DFT results

Co2Fe6VO8(PO4)3 [Pm]
functional: a test of r2SCAN+U's magnetic order (no splitting calculated)
remark: not an altermagnet
mean altermagnetic spin-splitting energy calculated with the HSE06 hybrid functional: 0.000 eV